We ran MS-PBEl on tetragonal BaTiPt [P4/nmm, No. 129] (remark: doubtful: it includes the strain energy of another functional's geometry) and found that its formation enthalpy is -0.6 eV per atom.

We ran r2SCAN meta-GGA on V substituting for Sn in stannite Cu2CdSnS4 [I-42m] (1 in 4) and found that its calculated energy gap between occupied and unoccupied states is 0.083 eV.

When orthorhombic ZnGaAlO4 [Imma, No. 74] is calculated with DFT (PBEsol), the volume is 10 Å3/atom.

We ran vdW-DF-cx on a sheet of trigonal ordered In0.5Ga0.5Se [P3m1, No. 156] (thickness of 3 layers) (remark: doubtful) and found that its CBM depth below vacuum is 4.6 eV.

We ran DFT-LDA on trigonal SrAu2AgZn2 [P-3m1, No. 164] and found that its near-Fermi-level density of states (DOS, window half-width ≈ 0.2 eV) is 0.383 states/eV per atom.

When tetragonal ordered Hf2Ge0.5Si0.5 [P4/mcc, No. 124] is calculated with r2SCAN meta-GGA, the unit-cell edge length a is 6.580 angstrom, the lattice parameter c is 5.229 angstrom, the density ρ is 11.95 g/cm3, the nearest-neighbor distance averaged over all atoms is 2.731 angstrom and the smallest interatomic separation is 2.614 angstrom.

We ran r2SCAN meta-GGA on neutral germanium on the niobium site (next to 2 Ge and 12 Nb) in orthorhombic Nb8Ge [Fmmm, No. 69] (36 atoms/cell) and found that its average outward displacement of the defect's nearest neighbors is -0.024 angstrom and its maximum host-atom displacement is 0.336 angstrom.

When the (10-10) face of hexagonal CuAuO2 [P6_3/mmc, No. 194] (7.7 Å thick layer) is calculated with PBEsol+DMFT, the highest long-lived on-site d-electron moment in the paramagnetic (PM) phase is 0.274 μ_B, the largest equal-time local magnetic moment of any d shell is 0.861 μ_B and the mass enhancement m*/m is 1.553.

We ran SCAN+rVV10 on OsAlO4 [P21/c] (remark: doubtful: it includes the strain energy of another functional's geometry) and found that its formation enthalpy is -2.0 eV per atom.

When orthorhombic ordered LaP0.25Sb0.75 [Cmmm, No. 65] is calculated with DFT (PBEsol), the volume is 32 Å3/atom.

We ran rVV10 on a sheet of monoclinic MoReS3Se [P2/m, No. 10] (1-layer-thick film) (remark: doubtful) and found that its workfunction is 4.8 eV.

When Se substituting for Br in Cs2TlTiBr6 [I4/mmm] (1 in 18) is calculated with PBE0, the calculated energy gap between occupied and unoccupied states is 3.087 eV, the net spin magnetisation per cell is 2 μ_B and the highest spin magnetic moment among all atomic sites is 0.911 μ_B.

We ran sX-LDA on the (100) surface of SrCaTe4 [P4/nbm] (6.8 Å film) and found that its CBM depth below vacuum is 4.1 eV.

When Ta substituting for V (site 2 of 2) in V4MnIr5 [P4/mmm] (25% Ta) is calculated with DFT (PBEsol), the unit-cell edge length a is 2.752 angstrom, the lattice parameter c is 18.25 angstrom, the mean dopant-site bond length (CN = 12) is 2.789 angstrom and the relative variation of the volume per atom is 4.346 %.

When monoclinic ordered Sn0.5Ge0.1Si0.4 [Cm, No. 8] is calculated with WC, the calculated widest DOS gap near the Fermi level E_F is 0.274 eV and the calculated energy gap between occupied and unoccupied states is 0.274 eV.

We ran vdW-DF on a sheet of ZrSSe [P2/m] (1 layer) and found that its effective mass of electrons is 0.41 m_0.

When orthorhombic RbAgH2Br4 [I222, No. 23] is calculated with r2SCAN+D3(BJ)-ATM, the calculated minimum direct band gap is 3.680 eV.

We ran PET-OMAD-S (machine-learned potential) on the (101) surface of Ti2Ag [I4/mmm] (14.1 Å film) and found that its E_surf is 2.1 J m-2.

We ran r2SCAN meta-GGA on the (100) face of tetragonal RbKMgH4 [I4mm, No. 107] (8.1 Å thick layer) and found that its VBM depth below vacuum is 3.6 eV.

When titanium at the niobium position in tetragonal NbRh4Al5 [P4/mmm, No. 123] (substitution level 1/4) is calculated with r2SCAN meta-GGA, the substitutional energy is -0.3 eV.

We ran DFT (PBEsol) on neutral gallium on the magnesium site in rhombohedral MgGa5 [R32, No. 155] (24-atom supercell, Ga-rich conditions) and found that its energy of formation is 0.2 eV.

We ran DFT-LDA on arsenic at the oxygen position (next to 4 Ba and 2 Sr) in tetragonal ordered Ba0.8Sr0.2O [I4/m, No. 87] (substitution level 1/20) and found that its net spin magnetisation per cell is 1 μ_B and its highest spin magnetic moment among all atomic sites is 0.636 μ_B.

We ran MACE-MPA-0 (machine-learned potential) on tetragonal AuAgIn [P4/nmm, No. 129] and found that its shear modulus (VRH average) is 14.48 GPa, its modulus of elasticity (Hill average) is 40.84 GPa, its elastic tensor component C11 is 76.94 GPa, its elastic tensor component C12 is 69.59 GPa, its elastic tensor component C13 is 67.98 GPa and its elastic tensor component C33 is 145.5 GPa.

We ran DFT (PBEsol) on ScMnFeCoC [Pmmm] and found that its net magnetization is 0.5 μB per atom.